According to ωB97X-D3(BJ), gaseous ZrCl3⁺ (singlet, cation of: zirconium trichloride) has a mode 1 harmonic frequency (6 modes sorted low to high) of 88 cm-1, a mode 2 harmonic frequency (6 modes sorted low to high) of 114 cm-1, a mode 3 harmonic frequency (6 modes sorted low to high) of 115 cm-1, a mode 4 harmonic frequency (6 modes sorted low to high) of 460 cm-1, a mode 5 harmonic frequency (6 modes sorted low to high) of 494 cm-1 and a mode 6 harmonic frequency (6 modes sorted low to high) of 494 cm-1.
According to DFT-PBEsol, Si,Sn-codoped polar orthorhombic HfO2 (Pca2₁) with 3.12% Si and 3.12% Sn on the cation sites (stress-free, one quasi-random Hf30SiSnO64 cell, single domain, axis 1 the long one and 3 along the polarization as counted from fluorite) (remark: not checked against measurements) has a piezoelectric coefficient d33 of -2.4 pm/V, a piezoelectric coefficient d31 of -6.2 pm/V, a piezoelectric coefficient d32 of -1.6 pm/V, a piezoelectric coefficient d15 of -6.4 pm/V, a piezoelectric coefficient d24 of 8.8 pm/V and a piezoelectric strain coefficient d33,f of a laterally clamped film, along c of -4.40 pm/V.
At the HSE06-D3//r²SCAN+rVV10 level, SiH4/Ge(100)-(2×1) with OH and H on opposite ends of each dimer and every OH on the same side of the row (coverage 0.78 per nm², intact) (remark: not checked against measurements) shows a ΔE_ads (negative means binding) of -0.37 eV.
At the B2GP-PLYP-D3(BJ)//ωB97X-D3(BJ) level, gaseous CoH(CO)4 (name: tetracarbonylhydridocobalt) (remark: not checked against measurements; spin-contaminated) shows a vertical detachment energy of the rearranged anion of 2.29 eV.
At the non-spin-polarized r²SCAN+rVV10//rev-vdW-DF2 in VASP level, the reaction SiHOC(CH3)(CHC(CH3)(O))* → SiOC(CH3)(CHC(CH3)(O))* + H* on MnP-type RhSi(011) (remark: the same calculation in rev-vdW-DF2 missed its lab check; these minima needn't be the lowest) shows a forward activation energy from the local minimum immediately preceding the transition state of 0.148 eV and a transition-state energy relative to the local minimum just after it on the reaction path of 0.020 eV.
According to DFT-r2SCAN, an O atom (neighbours In at 2.15 Å (which has 5 O), In at 2.17 Å (5 O), In at 2.18 Å (5 O), In at 2.19 Å (6 O); 2.79 Å from the defect) at an O vacancy (charge +1; the missing O was bonded to 2 In, 1 Ga and 1 Zn; nearest metals Zn at 2.1 Å, In at 2.2 Å, In at 2.3 Å, Ga at 2.5 Å and In at 3.3 Å) in amorphous In-Ga-Zn oxide (In:Ga:Zn = 1:2:1) (remark: not checked against measurements; a learned potential made the glass; this form is never the stable one in HSE06) has a Fermi contact coupling A_iso of ¹⁷O of -61.5 MHz, a smallest-magnitude ¹⁷O A-tensor principal component of -53.6 MHz, a ¹⁷O hyperfine tensor eigenvalue of second-largest magnitude of -54.2 MHz and a largest-magnitude ¹⁷O A-tensor principal component of -76.8 MHz.
At the r²SCAN on r²SCAN+rVV10 geometries level, a C atom (bonded to 3 H and C; one of 6 alike) of gaseous triisobutylaluminium (Al(iBu)3) (isolated molecule) shows a ground-state partial charge on C from Bader analysis of 0.00 e, a Bader charge of C with the core hole (hole charge included) of -1.08 e and a highest minus lowest initial-state C 1s core-level shift (CLS) among like atoms of 0.42 eV.
According to harmonic transition-state theory on optB88-vdW//rev-vdW-DF2, the reaction H2* + Br* → HBr* + H* on Al-terminated γ-TiAl(110) (remark: the same calculation in rev-vdW-DF2 missed its lab check on barriers; only an estimate, as no saddle converged) has a log10 of the forward rate constant in s⁻¹ at 200 °C, per site at unit coverages of -5.1, a log10 of the forward rate constant in s⁻¹ at 300 °C, per site at unit coverages of -2.4, a log10 of the forward rate constant in s⁻¹ at 400 °C, per site at unit coverages of -0.5 and a log10 of the reverse rate constant in s⁻¹ at 300 °C, per site at unit coverages of 6.0.
At the DFT-r2SCAN level, a W atom (bonded to 1 O at 2.09 Å and 10 W at 2.73 to 3.23 Å; bonded to the added O; 3.1 Å into the electrode from the electrode's outer plane that the polarization points towards) at interstitial O (3.0 Å into the electrode from the electrode's outer plane that the polarization points towards) in a stack of orthorhombic Hf0.5Zr0.5O2 film between (001)-oriented tungsten electrodes, with 6.0 extra oxygen atoms per square nanometer (remark: one small model of the interface; the stack has a lower, rebuilt form) shows a Bader partial charge q of tungsten (ground state) of 0.24 e.
At the DFT-r2SCAN level, an O atom (bonded to 2 In and 1 Zn; 2.73 Å from the defect) at interstitial H (charge -1; as H on metal; nearest metals In at 1.8 Å, In at 2.8 Å, Zn at 3.1 Å, Ga at 3.1 Å and Zn at 3.3 Å) in amorphous InGaZnO4 (cooled at 270 K/ps) (remark: not checked against measurements; a learned potential made the glass; usually not the lowest form at this charge; without the cell's charged background, about 0.2 eV higher per unit of positive charge; with the core hole its sign may differ) shows a ΔEB(O 1s, initial state) with respect to the pristine-film O average of -0.92 eV and a change in the atom's initial-state O 1s binding energy on introducing the defect of -0.04 eV.
According to RPBE//rev-vdW-DF2, CH3CHC* on the N-terminated ε-TaN(10-11) surface (remark: the same calculation in rev-vdW-DF2 missed its lab check) has a formation energy relative to CH4(g) and H2(g) of 2.70 eV.
According to optB88-vdW//rev-vdW-DF2, Mo(321) with adsorbed SiN (remark: the same calculation in rev-vdW-DF2 missed its lab check) has an energy of formation from NH3(g), SiH4(g) and H2(g) of -2.08 eV.
At the transition-state theory on ωB97M-V//PBE0-D3(BJ) level, the gas-phase reaction In(OtBu)3 → In(OH)(OtBu)2 + Me2C=CH2 (remark: not checked against measurements) shows a log10 of the high-pressure-limit unimolecular rate constant k∞ in s⁻¹ at 200 °C of -13.0, a log10 of the high-pressure-limit unimolecular rate constant k∞ in s⁻¹ at 300 °C of -8.1 and a log10 of the high-pressure-limit unimolecular rate constant k∞ in s⁻¹ at 400 °C of -4.7.
According to HSE06-D3(BJ)//r²SCAN+rVV10, the reaction Si-H* + Hf(NEtMe)4 → Si-Hf(NEtMe)3* + HNEtMe (ligand exchange on a hydrogen-ended surface) on Si(111) saturated with one H on every outermost Si atom (1.15 nm² cell) (remark: not checked against measurements) has an overall kinetic barrier for reaction and desorption (largest cumulative climb between any state and a later one) of 0.62 eV.
According to r²SCAN+rVV10, the reaction SiMe2(NMe2)2 → SiMe2(NMe2)* + NMe2* (SiMe2(NMe2)2 = bis(dimethylamino)dimethylsilane) on m-ZrO2(-111) hydroxylated with 4.5 bridging OH nm⁻² (1.33 nm² cell) (remark: this method missed its lab check on barriers; a lower path may exist; includes a rearrangement of the surface) has an ETS − EIS, with the adsorbed state as initial state (IS) of 1.72 eV.
At the scalar-relativistic ωB97M-V level, an isolated pair of neutral Cr and As atoms (lowest electronic state found, classical scattering by the repulsive part of the potential, by centre-of-mass energy) (remark: not checked against measurements) shows a diffusion cross section at 100 eV of 3.76 Å², a diffusion cross section at 300 eV of 2.30 Å², a diffusion cross section at 1000 eV of 1.17 Å² and a diffusion cross section at 3000 eV of 0.590 Å².